DFT results

We ran PET-OMat-S (machine-learned potential) on Ti2Nb4Ni5Ru in I4mm, tetragonal and found that its compression modulus is 178 GPa.